Calculated properties

1. N diffusion along the Cu(111)/β-Si₃N₄(0001) coincidence interface, 9:1 surface unit cells, twist angle 0°, in-plane strain in Si₃N₄ of -0.3% and -0.3%: r2SCAN (remark: this method missed its lab check; an idealized interface) energy of the segregated solute minus that at its most stable site in bulk Cu -1.94 eV
2. Zn at the Σ7 (111) twist grain boundary in fcc Cu, 0.86 solute atoms per nm²: RPBE (remark: the same calculation in r2SCAN missed its lab check) E_seg at the most stable site (reference: most stable site in bulk Cu, negative = bound) -0.05 eV